Simulation summary

1. ordered W0.5Mo0.5S1.75Se0.25 (space group #6): PET-OMAD-S+D3(BJ) (machine-learned potential) B_0 79 GPa
2. InBAlN3 (space group P21): PET-OMat-S+D3(BJ) (machine-learned potential) B_0 215 GPa
3. Pt2Te2SeS (space group Pm): PET-MAD-S 1.6 (machine-learned potential) B_0 39 GPa
4. LiMg (space group #123): vdW-DF B_0 23 GPa